Computed values

Formula  Symmetry  Case  Theory  Result  experimental value
Hf₄N₃  R3̄m  -3% biaxial strain in the (0001) plane  r2SCAN  length of lattice vector a 3.107 Å; length of lattice vector c 31.61 Å; mass per unit volume 14.25 g cm⁻³; average distance from each atom to its closest neighbor 2.220 Å; minimum first-shell distance around N 2.199 Å; longest N bond length in the first coordination shell 2.252 Å  unstrained Hf4N3 (rhombohedral, R-3m): a = 3.214, c = 31.16 Å
AuGaZr  P6̄m2  -  LDA  mean density of states in a window of roughly ±0.4 eV centred on EF 0.444 states/eV per atom  -